Calculated properties

Q: What does r2SCAN give for C15 Cr$_2$Zr (space group Fd$\bar{3}$m)?
A: The spin contribution to the Cr magnetic moment is 2.66 μ_B.